First-principles data

Q: What does GGA-PBEsol give for NiOsY2Ge4 in Amm2?
A: The theoretical bandgap is 0.00 eV.

Task: estimate the rVV10 result for C4H4N8O2 in P2_1/c (at 1.5 gigapascals).
Answer: theoretical bandgap 1.96 eV

Q: What does HSE06 give for Ru2CeBP in Cmcm?
A: The theoretical bandgap is 0.00 eV.

Q: What does HSE06 give for MnRh2SeO8 in P2/m (on the lattice of MnRh2TeO8)?
A: The theoretical bandgap is 0.00 eV.

Task: estimate the HSE06 result for anti-rutile dititanium nitride (ε_[001] = -4.5%, uniaxial).
Answer: theoretical bandgap 0.00 eV

Q: What does HSE06+D3 give for Ta2O5 (tantala) in P-1 (fixed V2O5 cell)?
A: The theoretical bandgap is 4.77 eV.
As measured, unstrained Ta2O5 (phase not stated) has a band gap of 4.2 eV (300 K).

Q: What does HSE06 give for RbSbF4 in C2 (on the lattice of CsSbF4)?
A: The theoretical bandgap is 5.79 eV.

Task: estimate the LDA (VWN) result for CdHgS2 in P4/mmm.
Answer: theoretical bandgap 0.00 eV